Compound & Space group & Case & Functional & Remark & Result \\
\hline
wet-etch reaction in which aqueous OH⁻ breaks the Si-Si bond of silicon modeled as a SiF₃-SiH₃ cluster & - & 3 extra explicit H2O, [etchant] = 1 M, associative alternative to the lowest pathway found & ωB97M-V/C-PCM//B3LYP-D4 & this method missed its lab check; rough, as a constrained structure stands in for a saddle & effective activation Gibbs energy at 25 °C (maximum rise above the lowest preceding minimum, reactants included) 73.4 kJ/mol \\
polar orthorhombic Pca2₁ Hf₀.₅Zr₀.₅O₂ with Y on an Hf site paired with a vacant O site at the 180° domain wall on (100) & - & tetragonal displacement pattern reversed, zero shift between polar layers, layered cation ordering alternating along the c axis, defect pair with q = +1 at (0, 0, 0) and (0.25, -0.25, -0.25) in nonpolar parent coordinates, O site of coordination number 3, areal pair density 1/(51 Å²) on the wall & r2SCAN+rVV10 & not checked against measurements; the defect changes its form as the wall passes; a layer can be half reversed, so the wall's places are only nominal; a lower state, in which the wall leaves or distant rows reverse, isn't counted; the wall slides freely from some places; the wall is held partway through a step, so it depends on the defects' spacing; uncorrected for its images' field, which can attract the wall & energy of attraction between the defect and the domain wall (negative if they repel) 0.910 eV \\
cubic Y2O3 & - & Mn substitutional on Y, minimum-energy configuration at every charge state & DD-r2SCAN & the supercell may bias an open shell's anisotropy; not checked against measurements & linear strain dependence of the formation energy under in-plane biaxial tension on (001), defect charge +1, Fermi level pinned at the valence band edge 179 meV/%; lowest slope of formation energy vs. tensile strain among defect orientations, uniaxial stress along [110], charge +1, Fermi level at the valence band maximum 57 meV/%; max. dE_f/dε over orientations (uniaxial stress ∥ [110], tensile ε > 0, q = +1, EF = E_VBM) 87 meV/% \\
amorphous InGaZnO4 with 6.9 OH per nm² & - & C atom (in C6H17N2OZr; bonded to 3 H and N; one of 2 alike) of the adsorbed product of the step O-Zr(NEtMe)3* + H2O → O-Zr(NEtMe)2(OH)* + HNEtMe (earlier: Zr(NEtMe)4 binds at O-H and loses NEtMe as HNEtMe), coverage 0.86 per nm² & r2SCAN+rVV10 & one small patch, and a learned potential made the glass; the surface is metastable, as it has a lower form; the product may have lower forms & shortest C–H bond length 1.09 Å; distance from C to its farthest bonded H neighbor 1.10 Å; length of the C–N bond 1.48 Å; z − z(top heavy atom of the adsorbate-free surface) 0.6 Å \\
HfZrO4 & Pc & Ga on Hf's site next to interstitial H, polar orthorhombic phase, Hf and Zr in alternate (001) planes, charge 0, C1 symmetry, local vibrational mode: the highest of 2, mainly a stretch of O-H & r²SCAN & - & fractional contribution of the defect's hydrogen atom to the kinetic energy of the mode 0.94; fraction of the mode's kinetic energy on one O atom 0.98 Å from the defect H atom 0.06 \\
gaseous ZnMe(OCH2CF3) & - & name: methyl(2,2,2-trifluoroethoxo)zinc & PBE0-D3(BJ)//ωB97X-D3(BJ) & not checked against measurements & VIE 9.93 eV; adiabatic IE 9.51 eV; AEA 0.22 eV; anion VDE 1.26 eV \\
gaseous SnMe3(iPr-amd) & - & iPr-amd: N,N'-diisopropylacetamidinato & PBE0-D3(BJ) & - & smallest Sn-C interatomic distance, central atom to ligand 2.142 Å; longest tin-carbon distance from centre to ligand 2.171 Å; smallest Sn-N interatomic distance, central atom to ligand 2.126 Å; longest tin-nitrogen distance from centre to ligand 2.541 Å; IAO atomic charge at the Sn centre 1.27 e; Q_Bader of the central Sn 1.80 e \\
amorphous HfO2 with 6.7 OH per nm² & - & tetrakis(dimethylamido)hafnium adsorbed on a full inhibitor layer of (diethylamino)trimethylsilane (bound by SiMe3(NEt2) + H* → SiC3H9* + C4H11N; 2.5 per nm²), less one molecule per cell,, 1.19 nm² cell, gas at 10 Pa & transition-state theory on HSE06-D3(BJ)//r2SCAN+rVV10 & not checked against measurements; one patch of a glass that a learned potential made; with estimated vibrations & log10 of the equilibrium fractional coverage of the molecular (non-dissociated) precursor state at 250 °C, ignoring its reactions -4.1 \\